With r2SCAN, we obtain for Co4HfNbSi4 (space group Cmmm, orthorhombic) (on the lattice of Co4HfZrSi4) a mean NN distance of 2.353 Å and a mean distance d_avg of the 16 nearest atoms from the Nb site of 2.947 Å.
Calculations on Pt3CuAl2 (space group P3m1, trigonal) (on the lattice of Ag3CuAl2) with PBEsol yield a mean NN distance of 2.618 Å and a mean distance d_avg of the 12 nearest atoms from the Pt site of 2.810 Å.
Calculations on Tl2PdHgBr6 (space group C2/m) (on the lattice of Tl2PdHgCl6) with r2SCAN yield a mean NN distance of 2.617 Å and an average distance from the Br site to its first coordination shell of 2.452 Å.
With PBEsol, we obtain for CaFeCoP2 (space group I-4m2) (on the lattice of BaFeCoP2) a mean NN distance of 2.413 Å and a mean distance d_avg of the 20 nearest atoms from the Ca site of 3.485 Å.
With r2SCAN, we obtain for LaPbO2Br (space group I4mm, tetragonal) (+2% biaxial strain in the (001) plane, other dimensions held) a mean NN distance of 2.590 Å, a minimum distance from Pb to its nearest neighbors of 2.399 Å and a maximum first-shell bond length around lead of 2.399 Å.
Calculations on Y5AlSb6 (space group R3) (on the lattice of In5AlSb6) with r2SCAN yield a mean NN distance of 2.774 Å and a mean distance d_avg of the 4 nearest atoms from the Y site of 2.930 Å.
Calculations on VRh (space group Cmmm, orthorhombic) (+1.6% uniaxial strain along [001], other dimensions held) with r2SCAN yield a mean NN distance of 2.485 Å, a minimum distance from V to its nearest neighbors of 2.331 Å and a maximum first-shell bond length around vanadium of 2.832 Å.
With r2SCAN, we obtain for VIr (space group I41/amd, tetragonal) (on the lattice of TaIr) a mean NN distance of 2.756 Å and a mean distance d_avg of the 12 nearest atoms from the V site of 2.827 Å.